First-principles data

When the TiV6Mn2 (100) surface (space group C2/m) (8.8 Å film) is calculated with MACE-MPA-0 (machine-learned potential), the E_surf is 2.8 J m-2.